Computed values

Task: estimate the DFT-r2SCAN result for an In atom (neighbours O at 2.09, 2.12, 2.15, 2.18, 2.32 and 2.36 Å; nearest metal In at 2.99 Å; 4.01 Å from the defect) at an O vacancy with one H 3.0 Å away (charge 0; as H on metal; the missing O was bonded to 2 In, 1 Ga and 1 Zn; the metals nearest to the vacant site are In at 1.9 Å, In at 2.0 Å, In at 2.6 Å, In at 2.9 Å and In at 3.4 Å) in a-InGaZnO (In:Ga:Zn = 2:3:1) (remark: a learned potential made the glass; the structure isn't a minimum in HSE06; this form is never the stable one in HSE06).
Answer: s-projected atomic spin population (PAW sphere) 0.002 electrons, p-projected spin density integrated over the atomic PAW sphere 0.000 electrons and net spin of d character in the atom's projector augmented-wave sphere 0.000 electrons

Task: estimate the DFT-r2SCAN result for V_O near the SiO2/polar-face 4H-SiC interface (model 3) (5.3 Å inside the amorphous SiO2 layer from interface 1, which it forms with the Si face ((0001)) of 4H-SiC, at a site with 2 bonds to Si) (remark: one site in one model; a metastable level in HSE06; not converged with the cell's size; the same calculation in HSE06 missed its lab check).
Answer: position of the +2/+1 charge transition level relative to the valence-band maximum of 4H-SiC 1.64 eV

Q: What does r2SCAN+rVV10 give for the reaction O-W(NtBu)2(NMe2)* + N2H4 → O-W(NtBu)2(NHNH2)* + HNMe2 (co-reactant's ligand exchange; following O-H* + W(NtBu)2(NMe2)2 → O-W(NtBu)2(NMe2)* + HNMe2; the grafted W is bonded to one O of the surface) on α-cristobalite SiO2(101) with 4.9 single silanols per nm² (1.63 nm² cell) (remark: charges from the smooth valence density)?
A: The QTAIM charge on the reacting W atom at the transition state is 2.53 e and the QTAIM charge on the reacting H atom at the transition state is 0.50 e.

Q: What does PBEsol (partly with r2SCAN force constants) + T-matrix and Boltzmann transport give for B at an interstitial site in elemental silicon (Si) (1×10²⁰ cm⁻³ of defects in the -1 charge state, neglecting phonon-carrier scattering) (remark: the same calculation in r2SCAN missed its lab check on dopants that give free carriers; rough, as its electronic state depends on the k-points; sensitive to a small gap between the defect's levels)?
A: The κ_lat at 300 K with boundary scattering (L = 20 nm) is 10.8 W m⁻¹ K⁻¹, the κ_lat at 300 K with boundary scattering (L = 100 nm) is 18.9 W m⁻¹ K⁻¹ and the κ_lat at 300 K with boundary scattering (L = 1000 nm) is 28.5 W m⁻¹ K⁻¹.

Q: What does DFT-HSE06 give for a Ga vacancy near the interface of SiO2 on GaN(1-100) (0.6 Å into the GaN from interface 2, at a site bonded to 3 N + 1 O) (remark: one site in one model)?
A: The net spin polarization N↑ − N↓ in charge state -1 is 0.00 μ_B and the shortest N···N separation across the vacancy, charge state -1 is 1.47 Å.

Task: estimate the harmonic transition-state theory on RPBE//rev-vdW-DF2 result for the reaction SiHCl3* → SiCl3* + H* on Ni-terminated δ-Ni2Si(100) (axes b < a < c) precovered with 22.9 Ni per nm² (1.05 nm² cell) (remark: an adsorbed state may be short-lived; it may split as it lands; the saddle is mainly another motion than the bond's breaking; may be too fast, as any rise to the separated fragments isn't counted).
Answer: 200 °C forward rate constant, log10(k/s⁻¹) 11.8, 300 °C forward rate constant, log10(k/s⁻¹) 11.9 and 400 °C forward rate constant, log10(k/s⁻¹) 12.0

Q: What does r2SCAN ΔSCF on r2SCAN+rVV10 geometries give for an O atom (bonded to C and Hf, and to Ru of the surface; one of 3 alike) of intact adsorbed Hf(OiPr)4 on uncovered (0001) face of ruthenium (0.63 nm⁻² coverage) (remark: its lab check passed, but had no case like this)?
A: The O 1s core-level binding energy relative to E_F (calibrated against one experimental peak) is 530.94 eV.

Task: estimate the ωB97M-V/C-PCM//B3LYP-D4 result for the reaction of H2O2 with Sn(OH)2F–OSn(OH)3 (model compound for SnO2) in water that cleaves the Sn–O linkage but not the reagent's O–O bond (pathway with the entering group first bound to the metal, at 1 M etchant with 3 more explicit waters) (remark: this method missed its lab check; includes the metal's uptake of water; the metal may hold too few waters; forms with a further bridge, which can be much lower, were left out).
Answer: Gibbs free energy of association of the separated reactants into the reactant complex at 25 °C -94.2 kJ mol⁻¹, ΔG of TS1 for Sn-O bond formation at 25 °C with respect to the separate reactants -82.3 kJ mol⁻¹, Gibbs energy change at 25 °C from the separated reactants to the first intermediate (bond uncleaved, metal bearing a new group other than water) -109.4 kJ mol⁻¹, ΔG(separated reactants → TS2) at 25 °C (H transfer) -85.8 kJ mol⁻¹, G(INT2) − G(separated reactants) at 25 °C (bond intact, new non-aqua ligand on the metal) -117.7 kJ mol⁻¹ and Gibbs energy of the third activated complex (breaking of the Sn-O bond and transfer of H) minus that of the separated reactants at 25 °C -59.1 kJ mol⁻¹

Task: estimate the TASK result for interstitial O near the interface of SiO2 on Si(111) (0.6 Å into the Si from interface 1, bonded to 2 Si at charge 0, bonded to 2 Si at charge -2) (remark: one site in one model; a metastable level in HSE06; its rebonding leaves an atom further out short of a bond; its depth differs with its charge; the same calculation in HSE06 missed its lab check).
Answer: energy of the -1/-2 charge transition level above the valence-band maximum of silicon 1.00 eV

Q: What does r2SCAN on HSE06 geometries give for Fe on the Ga site adjacent to In on the Ga site in beta-gallium sesquioxide (charge 0, spin 5/2, on the Ga site with 6 O at a mean 2.00 Å and the Ga site with 6 O at a mean 2.00 Å, about C1 symmetry, nucleus: O with 3 Ga at 1.86 to 2.07 Å and 1 Fe at 2.10 Å, 2.1 Å from the atom with the most spin)?
A: The ¹⁷O quadrupolar coupling constant C_Q is -2.59 MHz and the Voronoi spin population of the atom is 0.082 electrons.

Task: estimate the r2SCAN on r2SCAN+rVV10 geometries result for a surface Hf atom (bonded to 7 O, and to F of the adsorbate; 3.8 Å below the adsorbate-free surface's top heavy atom) beside intact adsorbed F2 on HfO2 (amorphous, 6.7 surface F per nm²) (0.84 nm⁻² coverage) (remark: one small patch, and a learned potential made the glass; the surface is metastable, as it has a lower form; partly dissociated, with a bond stretched by over 18%; at best metastable, as a reacted form is lower).
Answer: atoms-in-molecules (AIM) charge on Hf in the ground state 2.68 e and net Bader charge of the core-ionized hafnium atom, core-hole charge included 2.82 e

Q: What does rev-vdW-DF2 give for 5-ML WSe2 with AbA/CaC/AcA/CbC/BcB interlayer registry (registry given bottom first, anions in caps) (remark: not checked against measurements; sensitive to the choice of valence shells)?
A: The interlayer binding energy E_b per interface is 22.79 meV/Å².

Task: estimate the r2SCAN-D4/SMD//B3LYP-D4 result for aqueous-phase rupture of the Zr–N linkage in ZrF3-NH2, a molecular model of surface-oxidised zirconium nitride, by HF together with H3O⁺ (3 additional explicit water molecules, 1 M preassociated etchant, incoming ligand binds to the metal first) (remark: this method missed its lab check; includes the metal's uptake of water; the metal may hold too few waters).
Answer: Gibbs free energy of association of the separated reactants into the reactant complex at 25 °C -157.8 kJ mol⁻¹, Gibbs free energy of the first transition state (Zr-F bond formation and H transfer) relative to the separated reactants at 25 °C -139.7 kJ mol⁻¹, ΔG of the intermediate vs. separated reactants (bond intact, new ligand other than H2O on the metal, 25 °C) -171.1 kJ mol⁻¹, ΔG_TS2 (Zr-N breaking + H transfer, T = 25 °C, relative to the free reactants) -120.4 kJ mol⁻¹ and free energy of the product complex with respect to the isolated reactants at 25 °C -216.1 kJ mol⁻¹

Task: estimate the r2SCAN on r2SCAN+rVV10 geometries result for Mo-site-doped 2H-MoSe2 (P63/mmc) with an atomic ratio Ti/(Mo + Ti) of 4.17% (6.7×10²⁰ cm⁻³) (neutral dopants periodically arranged in the layered bulk, cell fixed to the undoped r2SCAN+rVV10 one, spin-orbit interaction omitted) (remark: not checked against measurements).
Answer: E_F depth below E_V (undoped host in the RBA, same hole density p) 0.402 eV and rigid-band density of states at the Fermi level of the undoped host at the same hole concentration 8.7e+21 per eV per cm³

Task: estimate the BEEF-vdW on rev-vdW-DF2 geometries result for an ordered monolayer of the phosphonic acid C11H26NO3P (R-PO(OH)2 → RPO3H* + ½ H2, R = 11-aminoundecyl) on clean Ag(111) single-crystal surface (coverage 4.63 molecules nm⁻², 1 per surface cell) (remark: not checked against measurements).
Answer: reaction energy per molecule relative to the uncoated surface and gas-phase molecules (negative = favorable) -1.30 eV and bare-surface work function Φ_0 4.65 eV

Task: estimate the LAK on r2SCAN geometries result for a Ga atom (bonded to 4 O; 3.33 Å from the defect) at interstitial H (charge -1; as a hydroxyl; nearest metals Ga at 2.4 Å, Ga at 2.5 Å, In at 2.5 Å, Ga at 3.3 Å and Ga at 3.5 Å) in a-InGaZnO (In:Ga:Zn = 1:4:1) (remark: such values missed their lab check; a learned potential made the glass; the structure isn't a minimum in HSE06; metals trap two of the electrons, and in HSE06 such forms are almost never as stable as charge +1; includes a lasting rearrangement of the glass).
Answer: C_Q(⁷¹Ga) 19.4 MHz

Q: What does DFT-r2SCAN give for polar Pca2₁ HfO2 with cation-site fractions of 6.25% La and 6.25% Ta (on a (001) polar-phase template at 0% epitaxial strain, in its own energetically favored orientation, one Hf28La2Ta2O64 quasirandom configuration) (remark: not checked against measurements)?
A: The ΔE relative to the polar Pca2_1 film is 0.0 meV per formula unit.

Q: What does a mean-field microkinetic model on rev-vdW-DF2 (worse than guessing on published processes) give for thermal ALD of Pt on Pt(111) from Pt(acac)2, then O2 (doses: 10 Pa for 2 s then 100 Pa for 10 s, with 5 s purges, acac: acetylacetonate) (remark: this model missed its lab check; the model has no sink for the precursor's carbon, so any that stays limits growth; no sign that the precursor is stable; the precursor may go on decomposing, so the real window may end far lower; the film may be impure)?
A: The highest temperature of the ALD window, scanned from 50 to 400 °C is 400 °C.

Task: estimate the r2SCAN + T-matrix and Boltzmann transport result for Ca on the C site in 4H-carborundum (4H, h-site C, charge +3, 1 unpaired electron, off-site relaxation of Ca, defect density 1e20 cm⁻³, without scattering by free carriers) (remark: this method missed its lab check on dopants that give free carriers; the defect's scattering is probably a little low; leaves out scattering by the defect's spin or reorientation; rough, as its electronic state depends on the k-points).
Answer: average phonon-defect scattering rate at 2 THz due to force-constant changes only 1.2 ns⁻¹, average phonon-defect scattering rate at 3 THz due to force-constant changes only 18 ns⁻¹, average phonon-defect scattering rate at 4 THz due to force-constant changes only 260 ns⁻¹, average phonon-defect scattering rate at 6 THz due to force-constant changes only 150 ns⁻¹, average phonon-defect scattering rate at 8 THz due to force-constant changes only 210 ns⁻¹ and average phonon-defect scattering rate at 12 THz due to force-constant changes only 180 ns⁻¹

Task: estimate the DFT-r2SCAN result for an In atom (bonded to 6 O; 3.59 Å from the defect) at an O vacancy (charge +2; the missing O was bonded to 4 Zn; nearest metals Zn at 2.2 Å, Zn at 2.2 Å, Zn at 2.3 Å, Zn at 2.6 Å and In at 2.9 Å) in amorphous indium zinc oxide with an atomic In:Zn ratio of 1:5 (remark: not checked against measurements; a learned potential made the glass; without the cell's charged background, about 0.2 eV higher per unit of positive charge; with the core hole its sign may differ).
Answer: In 1s binding energy shift without final-state effects, relative to the In average in the defect-free film -0.47 eV and In 1s binding energy shift in the initial-state approximation, relative to the same atom without the defect -0.19 eV

Task: estimate the PBEsol on r2SCAN geometries result for an additional silicon atom in the amorphous Ti37Al27C36 matrix (starting positions at the largest voids, after relaxation, mean over sites) (remark: the same calculation in r2SCAN missed its lab check; a learned potential made the glass; an estimate, as the glass settled further at some sites; single hops understate the barrier to diffusion).
Answer: solution energy at the transition state of the lowest-barrier hop (bulk Si reference) 1.31 eV

Task: estimate the r2SCAN+rVV10 result for the band of the torsion of CH3 bonded to N (one mode per cell) at the reacting site after the step SiMe3(NMe2) → SiMe3* + NMe2* on uncovered (111) face of aluminum (lateral cell size 1.1 nm²) (remark: such values missed their lab check in r2SCAN+rVV10; the product may have lower forms).
Answer: harmonic wavenumber 310 cm-1 and harmonic wavenumber ν̃ of the deuterated analogue (D instead of H) 247 cm-1

Q: What does RPBE//r2SCAN+rVV10 give for the reaction N(surface) + 3/2 Cl2(g) → 3 Cl(surface) + 1/2 N2(g) on initially bare (100) surface of VN after replacing 3.0 N per nm² with 3 Cl each (lateral cell area of 0.67 nm²) (remark: not checked against measurements; a rebuilt layer, which a real surface needn't reach; its electronic state is in doubt)?
A: The average ΔE of reaction over the coverage range from zero to the present coverage is -3.35 eV.

Q: What does ωB97M-V/SMD//B3LYP-D4 give for Si-Si bond cleavage in Si(SiH3)F2-SiH3 (a cluster model of silicon) by F⁻ in aqueous solution (1 M etchant, 4 more waters treated explicitly, associative channel) (remark: this method missed its lab check; the change with temperature is unreliable)?
A: The Gibbs free energy barrier at 80 °C (largest rise from the reactants or any preceding minimum) is 62.1 kJ mol⁻¹ and the log10 of the per-bond transition state theory rate in s⁻¹ at 80 °C in 1 M etchant is 3.7.

Task: estimate the PBEsol on HSE06 geometries result for Zr on the Al site adjacent to H at an interstitial site in α-aluminum(III) oxide (charge -1, spin 1/2, about C1 symmetry, nucleus: O with 3 Al at 1.82 to 1.92 Å and 1 Zr at 2.07 Å, 2.07 Å from the atom with the most spin).
Answer: isotropic hyperfine parameter a for ¹⁷O 2.82 MHz, anisotropic part b of the ¹⁷O hyperfine interaction (A∥ = a_iso + 2b) -4.86 MHz, ¹⁷O quadrupolar coupling constant C_Q 2.50 MHz and Voronoi spin population of the atom 0.047 electrons

Q: What does r2SCAN+rVV10//rev-vdW-DF2 give for CH3CH2O adsorbed on F-precovered Rh(111) with 9.9 F atoms per nm² (simulation cell of 1.01 nm² in the surface plane) (remark: the same calculation in rev-vdW-DF2 missed its lab check on clean surfaces; the slab's lower magnetic state isn't used)?
A: The ΔE_f (vs. CH4(g), H2O(g), H2(g)) is 1.16 eV and the ΔE_ads relative to the clean surface (positive = weaker adsorption) is -0.03 eV.

Q: What does transition-state theory on HSE06//r2SCAN+rVV10 with r2SCAN+rVV10's prefactor give for an isolated Sb adatom on clean β-Si3N4(0001) (remark: the same calculation in r2SCAN+rVV10 missed its lab check on barriers; the surface is metastable, as it has a lower form)?
A: The site-to-site jump frequency per path along the easiest direction at 25 °C is 6.5e-17 s⁻¹, the site-to-site jump frequency per path along the easiest direction at 100 °C is 4.4e-11 s⁻¹, the site-to-site jump frequency per path along the easiest direction at 250 °C is 0.00019 s⁻¹ and the site-to-site jump frequency per path along the easiest direction at 400 °C is 0.93 s⁻¹.

Q: What does harmonic transition-state theory on optB88-vdW//rev-vdW-DF2 give for the reaction CH3C(CH2)(CH3)N* → CH3C(CH2)CH3* + N* on Si-terminated Mo3Si(110) precovered with 14.8 Si per nm² (1.35 nm² cell) (remark: the same calculation in rev-vdW-DF2 missed its lab check on clean surfaces' barriers; the surface itself rearranges; the layer rearranges into a higher form than its reference, and a lower one may exist; an adsorbed state may be short-lived; the layer rearranges into a lower form than its reference; the layer has a lower arrangement that the search missed; the barrier may be too low, as DFT didn't follow the whole path)?
A: The lg(k_rev/s⁻¹) at 300 °C, site-normalised, unit coverages is 2.8.

Task: estimate the DFT-r2SCAN result for a Zn atom (bonded to 4 O; 1.98 Å from the defect) at an O vacancy holding one H (charge +1; as H on metal; the missing O was bonded to 1 Ga and 3 Zn; nearest metals Zn at 1.9 Å, Ga at 2.0 Å, Zn at 2.0 Å, Zn at 2.4 Å and Zn at 3.1 Å) in amorphous Ga-Zn oxide (Ga:Zn = 1:5) (remark: not checked against measurements; a learned potential made the glass; without the cell's charged background, about 0.2 eV higher per unit of positive charge; with the core hole its sign may differ).
Answer: Zn 1s binding energy shift without final-state effects, relative to the Zn average in the defect-free film -0.26 eV and Zn 1s binding energy shift in the initial-state approximation, relative to the same atom without the defect -0.41 eV

Task: estimate the DFT-PBEsol result for amorphous solid Ir35Ta65 (liquid-quenched) (remark: not fully relaxed; a learned potential made the glass).
Answer: representative Ir-to-nearest-Ir distance 2.74 Å, typical distance from Ir to its nearest Ta neighbor 2.56 Å and representative Ta-to-nearest-Ta distance 2.77 Å

Task: estimate the PBEsol on HSE06 geometries result for Fe on the Y site in cubic yttrium sesquioxide (charge state 0, total spin 5/2, Y site with CN = 6 (avg. Y–O 2.28 Å), point group ≈ S6).
Answer: sum of Fe atomic spin populations 4.08 electrons, sum of O atomic spin populations 0.86 electrons and sum of Y atomic spin populations 0.06 electrons

Task: estimate the LAK on r2SCAN geometries result for an H atom (neighbours Zn at 1.62 Å (which has 3 O), Zn at 1.72 Å (3 O); nearest O at 2.51 and 2.53 Å) at an O vacancy holding one H (charge -1; as H on metal; the missing O was bonded to 2 In and 2 Zn; nearest metals In at 1.7 Å, In at 2.0 Å, Zn at 2.3 Å, Zn at 2.9 Å and Ga at 3.6 Å) in amorphous In-Ga-Zn oxide (In:Ga:Zn = 5:1:3) (remark: such values missed their lab check, which had only other elements; a learned potential made the glass; it may ionize in a larger cell; metals trap two of the electrons, and in HSE06 such forms are almost never as stable as charge +1).
Answer: ²H quadrupole coupling constant C_Q 0.059 MHz and EFG asymmetry parameter η 0.52